Computed values

α-cristobalite SiO2(101) with 4.9 Q3 silanols (single Si-OH) per nm², reaction OH* + MeSO3H → O3SMe* + H2O (surface group's replacement), 1.63 nm² cell by transition-state theory on ωB97M-V//r²SCAN+rVV10 with a CCSD(T) cluster correction (remark: not checked against measurements) → log₁₀ of the rate of crossing the barrier from the gas, per free site, in s⁻¹, at p = 1 Torr and T = 200 °C 0.0, log₁₀ of the rate of crossing the barrier from the gas, per free site, in s⁻¹, at p = 1 Torr and T = 300 °C 0.0, log₁₀ of the rate of crossing the barrier from the gas, per free site, in s⁻¹, at p = 1 Torr and T = 400 °C 0.1, log10 of the rate constant in s⁻¹ from the adsorbed state at 100 °C -0.5, log10 of the rate constant in s⁻¹ from the adsorbed state at 200 °C 2.2, log10 of the rate constant in s⁻¹ from the adsorbed state at 300 °C 4.0
β-Si3N4(0001) with 6.0 NH2 and 6.0 NH per nm², etch step (*N)2(*NH)SnF + HF(g) → (*N)2SnF2···*NH2 (HF adding across the Sn-N back bond (to *NH); Sn in place of the reacting Si atom), 1.50 nm² cell by transition-state theory on RPBE//r²SCAN+rVV10 (remark: r2SCAN+rVV10 missed its lab check on barriers; the saddle may be that of another motion) → base-10 logarithm of the reaction rate in s⁻¹ per unoccupied site, starting from the gaseous reactant at 1 Torr and 250 °C -1.7, base-10 logarithm of the reaction rate in s⁻¹ per unoccupied site, starting from the gaseous reactant at 1 Torr and 600 °C -0.2, log10 of the rate constant in s⁻¹ for reaction from the adsorbed state at 25 °C -1.9, log10 of the rate constant in s⁻¹ for reaction from the adsorbed state at 250 °C 4.2, log10 of the rate constant in s⁻¹ for reaction from the adsorbed state at 600 °C 7.4
Si0.5Ge0.5(100)-(2×1), with one F on each dimer atom, etch step (*Ge)2(*SiF)GeF + HF(g) → (*Ge)2GeF2 + *SiHF (HF breaking the Ge-Si dimer bond), 1.22 nm² cell by transition-state theory on RPBE//r²SCAN+rVV10 (remark: r2SCAN+rVV10 missed its lab check on barriers; one random arrangement of the alloy) → log10 of the rate per vacant site in s⁻¹ for barrier crossing from the gas phase, 1 Torr and 25 °C -20.8, log10 of the rate per vacant site in s⁻¹ for barrier crossing from the gas phase, 1 Torr and 250 °C -10.5, log10 of the rate per vacant site in s⁻¹ for barrier crossing from the gas phase, 1 Torr and 600 °C -4.9
Si(100)-(2×1), with one Cl on each dimer atom, etch step (*Si)2(*SiCl)SiCl + HCl(g) → (*Si)2SiCl2 + *SiHCl (HCl breaking the Si-Si dimer bond; biaxially strained by -2%), 1.14 nm² cell by transition-state theory on RPBE//r²SCAN+rVV10 (remark: r2SCAN+rVV10 missed its lab check on barriers) → base-10 logarithm of the reaction rate in s⁻¹ per unoccupied site, starting from the gaseous reactant at 1 Torr and 25 °C -39.1, base-10 logarithm of the reaction rate in s⁻¹ per unoccupied site, starting from the gaseous reactant at 1 Torr and 250 °C -21.3, base-10 logarithm of the reaction rate in s⁻¹ per unoccupied site, starting from the gaseous reactant at 1 Torr and 600 °C -11.7
hydrogen-terminated Ge(111) surface, reaction AsH3(g) + H* → AsH2* + H2(g) (exchange with a surface group; the two bonds swap partners) at a surface Ge atom, 1.25 nm² cell by transition-state theory on r²SCAN+rVV10 (remark: not checked against measurements) → log₁₀ of the rate of crossing the barrier from the gas, per free site, in s⁻¹, at p = 1 Torr and T = 300 °C -11.1, log₁₀ of the rate of crossing the barrier from the gas, per free site, in s⁻¹, at p = 1 Torr and T = 400 °C -9.0, log₁₀ of the rate of crossing the barrier from the gas, per free site, in s⁻¹, at p = 1 Torr and T = 500 °C -7.4
H-covered 4H-SiC(000-1), reaction AlCH3(g) + H* → AlH(CH3)* (insertion in a surface bond) at a surface C atom, 0.98 nm² cell by transition-state theory on ωB97M-V//r²SCAN+rVV10 with a CCSD(T) cluster correction (remark: not checked against measurements) → log₁₀ of the rate of crossing the barrier from the gas, per free site, in s⁻¹, at p = 1 Torr and T = 1100 °C -3.0, log₁₀ of the rate of crossing the barrier from the gas, per free site, in s⁻¹, at p = 1 Torr and T = 1350 °C -2.0, log₁₀ of the rate of crossing the barrier from the gas, per free site, in s⁻¹, at p = 1 Torr and T = 1600 °C -1.1